Computed values

LAK on r²SCAN geometries run on InGaZnO4 quenched into the amorphous state at 270 K ps⁻¹, Zn atom (bonded to 4 O; 2.47 Å from the defect) at interstitial H (charge +1; as a hydroxyl; nearest metals Zn at 2.5 Å, In at 2.8 Å, In at 2.8 Å, Ga at 3.0 Å and In at 3.1 Å) (remark: such values missed their lab check; a learned potential made the glass; the sign means little, as η is near 1) finished: zinc-67 quadrupolar coupling C_Q = -20.6 MHz